First-principles data

Q: What does DFT-HSE06 give for Rh3Y2Zr (P-3m1, #164) (remark: doubtful: it includes the strain energy of another functional's geometry)?
A: The ΔHf is -0.99 eV atom⁻¹.

Q: What does DFT-HSE06 give for As4Cu3PtSr2 (P-4m2, #115)?
A: The ΔHf is -0.64 eV atom⁻¹.

Task: estimate the DFT-PBEsol result for Mg4NbO9Ta (P3c1, #158).
Answer: ΔHf -2.89 eV atom⁻¹

Task: estimate the DFT-PBEsol result for PtRuTa2 (C2/m, #12).
Answer: ΔHf -0.45 eV atom⁻¹